Simulation summary

Crystal	Space group	System	Functional	Remark	Result
aluminum silicide (Al3Si)	Pm-3m, No. 221	-	DFT-r2SCAN	-	volume 15.4 Å³/atom
intermetallic NbRu2	P63/mmc, No. 194	-	DFT (LDA)	-	computed band gap 0.00 eV
magnesium aluminum gallium oxide (Mg2AlGa3O8)	R-3m, No. 166	+3% shear strain between [11-20] and [1-100]	DFT-PBEsol	without LO-TO splitting	top optical phonon 693 cm-1
MnCo5P	P4/mmm	-	PET-OMat-S (machine-learned potential)	-	bulk modulus 209 GPa
AuZn5	P-62m	at 7.5 GPa	DFT (LDA)	-	density of states within about 0.2 eV of the Fermi level 0.153 states/eV per atom
Pb5Sn3Se8	R-3m	on the lattice of Cd5Sn3Se8	DFT-PBEsol	without LO-TO splitting	top optical phonon 183 cm-1
lithium indium rhodium oxide (Li2InRhO4)	P2/m, No. 10	-	DFT-HSE06	without LO-TO splitting	top optical phonon 548 cm-1
TiSi4TaC6	P3m1, No. 156	-1.2% biaxial strain in the (10-10) plane	DFT-r2SCAN	-	energy relative to the unstrained cell 4.829 meV/atom; mean in-plane stress, positive in tension -5.786 GPa
β-SeO2	Pmc21	-	optB88-vdW	-	computed smallest direct gap 3.590 eV
CuAl3P2Se2	P-4m2, No. 115	+2% biaxial strain in the (001) plane	DFT-HSE06	-	computed smallest direct gap 1.902 eV
ScYN2	P4/nmm	-	PET-OMAD-S (machine-learned potential)	-	energy of formation -1.93 eV/atom
In2Ga2BN5	I-4m2	-	TASK	-	computed band gap 1.53 eV
In2Ga3P3TeSe2	Pmm2	-	DFT-PBEsol	-	volume 24.7 Å³/atom
Ga4AsPSb2	I-4, No. 82	-	DFT-PBEsol	without LO-TO splitting	top optical phonon 340 cm-1
TiSi5C6	R3	-	DFT-r2SCAN	without LO-TO splitting	top optical phonon 837 cm-1
intermetallic Ru3NiAl4	Pmmm, No. 47	-	DFT-HSE06	-	density of states within about 0.2 eV of the Fermi level 0.234 states/eV per atom